According to HSE06 hybrid DFT, GdPdAl in P-62m has a net magnetic moment of 2.45 μB per atom. At the HISS level, the hafnium zirconium vanadium nitride Hf2ZrVN4 in Pmmm, No. 47 (at 9 GPa) shows a net magnetic moment of 0.27 μB per atom.